Simulation summary

Calculations on the (100) surface of SrPd2ZnAl (space group I-4m2) (4.2 Å film) with rev-vdW-DF2 yield a DOS within ~0.2 eV of EF of 0.334 states/eV per atom.

Calculations on the (100) face of ZnSrSb2 (space group I4/mmm, #139) (6.5 Å slab) with HISS yield a calculated band gap of 0.00 eV.

Calculations on neutral antisite Nb on the Ta sublattice (NbTa) in ordered Ta0.2Nb0.8Mo (space group P4/mmm, #123) (40-atom host supercell, chemical potentials taken from the elemental phases) with PET-OMAD-S (machine-learned potential) yield an E_form of 0.14 eV.

Calculations on N at the O position (NO) (site 5 of 5) in TiZrMgO5 (space group Cmc21, #36) (dopant: N, 10%) with MGGAC yield a cell spin magnetic moment of 1.002 Bohr magnetons and a highest spin moment of any atom of 0.592 Bohr magnetons.

With r2SCAN+rVV10, we obtain for In3NiMg3Ge2 (space group P31m, #157) a DOS within ~0.4 eV of EF of 0.251 states/eV per atom.

Calculations on the (100) face of CoTeO3 (space group Pnma, #62) (12.0 Å slab) with CHGNet 0.3.0 (machine-learned potential) (remark: not the ground state) yield a surface energy per unit area of 0.23 J/m².

With DFT (r2SCAN), we obtain for Sc at the In position (ScIn) in delafossite InAgO2 (space group R-3m, #166) (1 in every 7 substituted) a substitutional energy of -4.82 eV.

With DFT (PBEsol), we obtain for PtY2Si (space group P21/m, #11) an E_f of -1.05 eV per atom.